1. CsPbSeF (R-3m, rhombohedral): r²SCAN+rVV10 electrons per atom (filled shells, Cs 5p) 5.9, band centre from the valence band top (filled shells, Cs 5p) -8.44 eV, electrons per atom (filled shells, Pb 6s) 1.9, band centre from the valence band top (filled shells, Pb 6s) -7.30 eV, electrons per atom (filled shells, Pb 6p) 1.3, band centre from the valence band top (filled shells, Pb 6p) -2.78 eV